Calculated properties

HF2⁻ attack on a Ge(SiH3)3-OH cluster representing SiGe with Ge–O bond rupture in aqueous medium, 3 additional explicit water molecules, 1 M etchant, associative mechanism by r2SCAN-D4/SMD//B3LYP-D4 (remark: this method missed its lab check; the change with temperature is unreliable) → log₁₀(k_TST/s⁻¹) per bond (80 °C, [etchant] = 1 M) 5.4
the aqueous cleavage of the Zr-O bond of Zr(OH)3-OZr(OH)3 (a cluster model of ZrO2) by HF2⁻, 1 further explicit water, etchant at 1 mol/L, a path on which the metal first binds the new group by ωB97M-V/C-PCM//B3LYP-D4 (remark: this method missed its lab check; the change with temperature is unreliable; the metal has fewer neighbors than in many solids, so may react far more easily than its film; the metal may hold too few waters; with so few waters the barrier may be far off; ωB97M-V's barriers on metals are below measured ones; forms with a further bridge, which can be much lower, were left out) → log₁₀(k_TST/s⁻¹) per bond (80 °C, [etchant] = 1 M) 2.4
HF2⁻-induced Ge–O bond breaking in the oxidized-SiGe model compound Ge(OH)3-OSiH3 in water, 6 additional explicit water molecules, 1 M etchant, associative mechanism by LC-ωPBE-D3(BJ)/SMD//B3LYP-D4 (remark: this method missed its lab check; the change with temperature is unreliable) → log₁₀(k_TST/s⁻¹) per bond (80 °C, [etchant] = 1 M) 4.8
aqueous H2O2 etch step on an oxidized Ti nitride surface (cluster TiF3-NHTi(OH)3, Ti-N bond broken, O-O bond kept), 3 additional explicit water molecules, 1 M etchant, pathway in which the metal first binds the incoming group by r2SCAN-D4/SMD//B3LYP-D4 (remark: this method missed its lab check; the change with temperature is unreliable; the metal has fewer neighbors than in many solids, so may react far more easily than its film; the metal may hold too few waters; ωB97M-V's barriers on metals are below measured ones; forms with a further bridge, which can be much lower, were left out) → log₁₀(k_TST/s⁻¹) per bond (80 °C, [etchant] = 1 M) 8.5
F⁻-induced scission of the Si-Br bond of the halogen-etched Si model cluster Si(SiH3)3-Br in water, 2 additional explicit water molecules, 1 M etchant, associative mechanism by r2SCAN-D4/SMD//B3LYP-D4 (remark: this method missed its lab check; the change with temperature is unreliable; rough, as its top isn't a saddle) → log₁₀(k_TST/s⁻¹) per bond (80 °C, [etchant] = 1 M) 7.5
H3PO4-promoted Si–N hydrolysis of the silicon nitride model cluster Si(NHSiH3)2(NH2)-NHSiH3 in water, 3 additional explicit water molecules, 1 M etchant, associative mechanism by LC-ωPBE-D3(BJ)/SMD//B3LYP-D4 (remark: this method missed its lab check; the change with temperature is unreliable; another of the molecules may react from a side branch more easily; ωB97M-V's Si-N barriers are far below those from measured etch rates) → log₁₀(k_TST/s⁻¹) per bond (80 °C, [etchant] = 1 M) 6.5
wet-etch step in which HF in water breaks the Si-N bond of the SiBN cluster model SiF3-NHBH2, 3 additional explicit water molecules, 1 M etchant, associative mechanism by LC-ωPBE-D3(BJ)/SMD//B3LYP-D4 (remark: this method missed its lab check; the change with temperature is unreliable; ωB97M-V's Si-N barriers are far below those from measured etch rates) → log₁₀(k_TST/s⁻¹) per bond (80 °C, [etchant] = 1 M) 5.4
wet-chemical oxidation of the germanium–silicon bond in GeH2F–SiH3 (SiGe cluster model) by aqueous peracetic acid, explicit solvation by 3 extra waters, 1 molar etchant, oxidation in more than one elementary step by PBE0-D3(BJ)/SMD//B3LYP-D4 (remark: this method missed its lab check; the change with temperature is unreliable; ωB97M-V's barriers for Ge and SiGe are far above those from measured etch rates) → log₁₀(k_TST/s⁻¹) per bond (80 °C, [etchant] = 1 M) -1.2
aqueous cleavage of the Sn-O bond of Sn(OH)3-OZn(OH)(H2O)2 (a cluster model of an oxide of In, Ga, Zn or Sn, such as IGZO or ITO) by oxalic acid, 3 additional explicit water molecules, 1 M etchant, pathway in which the metal first binds the incoming group by LC-ωPBE-D3(BJ)/SMD//B3LYP-D4 (remark: this method missed its lab check; the change with temperature is unreliable; the metal has fewer neighbors than in many solids, so may react far more easily than its film; the metal may hold too few waters; ωB97M-V's barriers on metals are below measured ones; forms with a further bridge, which can be much lower, were left out) → log₁₀(k_TST/s⁻¹) per bond (80 °C, [etchant] = 1 M) 0.1
Si–Si bond scission in SiH3-SiH3 (Si cluster model) by aqueous OH⁻, 6 additional explicit water molecules, 1 M etchant, associative mechanism by PBE0-D3(BJ)/SMD//B3LYP-D4 (remark: this method missed its lab check; the change with temperature is unreliable) → log₁₀(k_TST/s⁻¹) per bond (80 °C, [etchant] = 1 M) 4.3
hydrolytic cleavage by H3O⁺(aq) of the Si–O bond in Si(OH)3-OH, 4 additional explicit water molecules, 1 M etchant, associative mechanism by DLPNO-CCSD(T)/CBS//B3LYP-D4 plus ωB97M-V/SMD solvation (remark: this method missed its lab check; the change with temperature is unreliable; probably too high, as the hydronium must stay beside the bond) → log₁₀(k_TST/s⁻¹) per bond (80 °C, [etchant] = 1 M) -0.1, log₁₀(k_TST/s⁻¹) per bond (160 °C, [etchant] = 1 M) 0.4
oxalic acid cleavage of the Ta-O bond in TaO(OH)2-OTaO(OH)2, a cluster model of Ta2O5, in aqueous solution, 3 additional explicit water molecules, 1 M etchant, pathway in which the metal first binds the incoming group by ωB97M-V/C-PCM//B3LYP-D4 (remark: this method missed its lab check; the change with temperature is unreliable; the metal has fewer neighbors than in many solids, so may react far more easily than its film; the metal may hold too few waters; ωB97M-V's barriers on metals are below measured ones; forms with a further bridge, which can be much lower, were left out) → log₁₀(k_TST/s⁻¹) per bond (80 °C, [etchant] = 1 M) 1.4